Calculations on Sc3Fe4Si4 (Immm) with DFT-r2SCAN yield an EFG tensor eigenvalue Vzz for Fe of -5.27 ×10²¹ V/m² and a ηQ(Fe) of 0.41.

With r²SCAN+rVV10, we obtain for rhombohedral Cs3Sc3TiS8 (No. 166) a shortest Ti–S bond length of 2.48 Å, a shortest Sc–S bond length of 2.57 Å and a shortest Cs–S bond length of 3.40 Å.

With DFT-r2SCAN, we obtain for orthorhombic YZrCu (No. 63) an ωp of 3.08 eV, a Fermi-surface rms average of vF of 2.62 ×10⁵ m/s, a ρλ of 15.3 ×10⁻¹⁶ Ω m², a plasma frequency along the direction where it is lowest of 2.83 eV, a maximum plasma frequency of 3.26 eV and a ρλ product along the best axis of 14.4 ×10⁻¹⁶ Ω m².

Calculations on cubic Rb2ZnMnF6 (No. 225) with r²SCAN+U yield an E above hull of 0.0 meV per atom and a crystal density of 4.63 g/cm³.

Calculations on tetragonal TlAg2InTe4 (No. 82) with r²SCAN+rVV10 yield a number of 6s electrons per thallium atom in filled states of 1.4, an occupied Tl 6s band center relative to the valence band maximum of -6.80 eV, a number of 6p electrons per thallium atom in filled states of 1.6, a number of 4d electrons per silver atom in filled states of 9.9, an occupied Ag 4d band center relative to the valence band maximum of -3.97 eV and a number of 5s electrons per indium atom in filled states of 1.1.

With r²SCAN+rVV10, we obtain for trigonal K6OSe2 (No. 164) an incompressibility of 22 GPa.

Calculations on Hf2MnZn (P4/mmm) with DFT-r2SCAN yield an EFG tensor eigenvalue Vzz for Hf of 10.8 ×10²¹ V/m², a ηQ(Hf) of 0.54, a size of the Hf NMR quadrupolar coupling CQ of 878 MHz, a highest NQR transition frequency for Hf of 182 MHz, an EFG tensor eigenvalue Vzz for Mn of 2.57 ×10²¹ V/m² and a ηQ(Mn) of 0.00.

Calculations on cubic BaNiGe (No. 198) with DFT-r2SCAN yield a reflectivity (450 nm) of 45 %, a reflectivity (550 nm) of 54 %, a reflectivity (633 nm) of 55 % and a reflectivity (650 nm) of 53 %.